Calculated properties

Compound & System & Functional & Remark & Result \\
\hline
clean W(110) & bis(acetylacetonato)dioxomolybdenum adsorbed on a full inhibitor layer of butanethiol (bound by BuSH → C4H9S* + ½ H2; 6.1 per nm²), 1.48 nm² cell & rev-vdW-DF2//r2SCAN+rVV10 & not checked against measurements & ΔE_ads for the molecularly adsorbed state (negative = stable) -0.60 eV \\
amorphous HfO2 with 6.7 OH per nm² & reaction [C4H9S]* + LaCp3 → C5H5* + [C4H9S]La(C5H5)2* (LaCp3 = tris(cyclopentadienyl)lanthanum) at a full inhibitor layer of butanethiol (bound by BuSH + OH* → C4H9S* + H2O; 3.3 per nm²), 1.19 nm² cell & r2SCAN+rVV10 & an unconfirmed saddle; one patch of a glass that a learned potential made & Bader partial charge on the reacting Hf atom in the transition-state structure 2.66 e; Bader partial charge on the reacting S atom in the transition-state structure -0.65 e; Bader partial charge on the reacting La atom in the transition-state structure 1.85 e \\
amorphous SiO2 with 4.1 OH per 100 Å² of surface & reaction O-H* + CoCp(CO)2 → O-Co(CO)2* + CpH (CoCp(CO)2 = dicarbonyl(cyclopentadienyl)cobalt) at a full inhibitor layer of acetic acid (bound by AcOH + OH* → C2H3O2* + H2O; 3.4 per nm²), less one molecule per cell,, 1.45 nm² cell, gas at 10 Pa & transition-state theory on HSE06-D3(BJ)//r2SCAN+rVV10 & not checked against measurements; one patch of a glass that a learned potential made; the slab has a lower form; with estimated vibrations & common logarithm of the forward reaction rate coefficient (per second, from the adsorbed state) at 250 °C -8.7 \\
TiN(111), with a full layer of O in the places of the next N, and H on one O in three, carrying the product of O-H* + Ru(tmm)(CO)3 → O-Ru(CO)3(tmm·H)* & H2 adsorbed, 0.93 nm² cell & r2SCAN+rVV10 & not checked against measurements; the precursor's own reaction is doubtful; the reference surface relaxed to a lower form & ΔE_ads for the molecularly adsorbed state (negative = stable) -0.10 eV \\
Ru(0001), with a quarter layer of O in hcp hollows (2×2) & methoxo(methyl)bis(methylcyclopentadienyl)hafnium adsorbed, 1.01 nm² cell & r2SCAN+rVV10 & not checked against measurements; crowded by its periodic images & ΔE_ads for the molecularly adsorbed state (negative = stable) -1.92 eV \\